Simulation summary

Within DFT-r2SCAN, Ir₄O₂₄Sr₁₁ (I4₁/a, tetragonal) is found to have a closest Ir–O contact distance of 1.89 Å and a closest Sr–O contact distance of 2.38 Å.
Ag₈Y₃ (C2/m, monoclinic) was studied in DFT-r2SCAN, where its Ag–Ag nearest-neighbor distance equals 2.95 Å and its closest Y–Ag contact distance equals 3.01 Å.
Within r²SCAN+rVV10, AlAuLa₂Te₅ (Cmc2₁, orthorhombic) is found to have a closest Al–Te contact distance of 2.66 Å, a closest Au–Te contact distance of 2.66 Å and a closest La–Te contact distance of 3.26 Å.
Within DFT-r2SCAN, IrMnSiTi (F4̄3m, cubic) is found to have a closest Mn–Si contact distance of 2.55 Å, a closest Ti–Ir contact distance of 2.55 Å and a closest Ti–Mn contact distance of 2.55 Å.
Within DFT-r2SCAN, MgIn2IrO6 (R3) is found to have a closest Ir–O contact distance of 2.02 Å, a closest Mg–O contact distance of 2.04 Å and a closest In–O contact distance of 2.12 Å.
Within DFT-r2SCAN, Ga₄Ge₃PdSr₂ (P4̄m2, tetragonal) is found to have a closest Ga–Ge contact distance of 2.58 Å, a closest Pd–Ga contact distance of 2.59 Å and a closest Sr–Pd contact distance of 3.39 Å.
Within DFT-r2SCAN, AgAsLi₂ (P6₃/mmc, hexagonal) is found to have a closest Ag–As contact distance of 2.59 Å and a closest Li–As contact distance of 2.61 Å.
Sb₂ScSe₆Tl₃ (C2/m, monoclinic) was studied in r²SCAN+rVV10, where its closest Sc–Se contact distance equals 2.74 Å, its closest Sb–Se contact distance equals 2.86 Å and its closest Tl–Se contact distance equals 3.22 Å.
Within DFT-r2SCAN, NbRu₆Ta₅ (Immm, orthorhombic) is found to have a closest Ta–Ru contact distance of 2.62 Å and a closest Ta–Nb contact distance of 2.83 Å.
Within DFT-r2SCAN, Ag₄Ca₃Ga₂ (C2/m, monoclinic) is found to have a closest Ag–Ga contact distance of 2.62 Å and a closest Ca–Ag contact distance of 3.11 Å.
AlRu₃Y₂ (R3̄m, rhombohedral) was studied in DFT-r2SCAN, where its closest Ru–Al contact distance equals 2.63 Å and its closest Y–Ru contact distance equals 3.08 Å.
C₅H₆ClCrNO₃ (Cc, monoclinic) was studied in r²SCAN+rVV10, where its closest N–H contact distance equals 1.03 Å, its closest H–C contact distance equals 1.08 Å, its closest Cr–O contact distance equals 1.59 Å and its closest Cr–Cl contact distance equals 2.17 Å.
Within r²SCAN+rVV10, C₂₂H₄₂Cl₄N₄Pd (C2/m, monoclinic) is found to have a closest H–C contact distance of 1.07 Å, a closest N–C contact distance of 1.33 Å and a closest Pd–Cl contact distance of 2.32 Å.
Within DFT-r2SCAN, Co₂MgSc₃ (P4/mmm, tetragonal) is found to have a closest Sc–Co contact distance of 2.68 Å and a Mg–Mg nearest-neighbor distance of 3.17 Å.
Within r²SCAN+rVV10, As₂Au₄Sr₃ (C2/m, monoclinic) is found to have a closest Au–As contact distance of 2.58 Å, a closest Sr–Au contact distance of 3.28 Å and a closest Sr–As contact distance of 3.30 Å.
Within DFT-r2SCAN, double perovskite barium holmium niobate is found to have a closest Nb–O contact distance of 2.00 Å, a closest Ho–O contact distance of 2.22 Å and a closest Ba–O contact distance of 2.99 Å.
Within DFT-r2SCAN, Na₄P₄O₈N₄H₄·2H₂O (C2/c, monoclinic) is found to have a closest O–H contact distance of 0.97 Å, a closest N–H contact distance of 1.02 Å, a closest P–O contact distance of 1.50 Å and a closest Na–O contact distance of 2.29 Å.
Within DFT-r2SCAN, Cs2Mg5Pb3 (I4/mmm) is found to have a closest Mg–Pb contact distance of 2.96 Å, a Mg–Mg nearest-neighbor distance of 3.14 Å and a closest Cs–Pb contact distance of 3.97 Å.
Ag₄BiSr (F4̄3m, cubic) was studied in DFT-r2SCAN, where its Ag–Ag nearest-neighbor distance equals 2.86 Å, its closest Ag–Bi contact distance equals 3.37 Å and its closest Sr–Ag contact distance equals 3.37 Å.
Within DFT-r2SCAN, La₄PtRu₂ (Cc, monoclinic) is found to have a closest La–Ru contact distance of 2.49 Å and a closest La–Pt contact distance of 2.96 Å.
Within DFT-r2SCAN, SmIr4B4 (P42/n) is found to have a B–B nearest-neighbor distance of 1.85 Å, a closest Ir–B contact distance of 2.09 Å and a closest Sm–B contact distance of 2.89 Å.
Within DFT-r2SCAN, CuLa₆Zn₅ (Immm, orthorhombic) is found to have a closest La–Cu contact distance of 3.18 Å and a closest La–Zn contact distance of 3.19 Å.
Within r²SCAN+rVV10, CsTeTl (C2/m, monoclinic) is found to have a closest Tl–Te contact distance of 3.15 Å and a closest Cs–Te contact distance of 3.77 Å.
Within r²SCAN+rVV10, C₁₆H₁₃BrN₂O₃ (Cc, monoclinic) is found to have a closest C–Br contact distance of 1.90 Å.